First-principles data

CTe2 [Pa-3] | LDA (remark: doubtful: it includes the strain energy of another functional's geometry) | E − E(Ibam): 196.6 meV/atom